DFT results

* orthorhombic SnPtS2Te2 [Imm2, #44]: hybrid DFT (HSE06) (remark: doubtful: it includes the strain energy of another functional's geometry) E_f -0.3 eV atom⁻¹